Simulation summary

Q: What does DFT (r2SCAN) give for Fe4Si2Zr (No. 136) (nonmagnetic calculation)?
A: The V/N is 12 A^3/atom.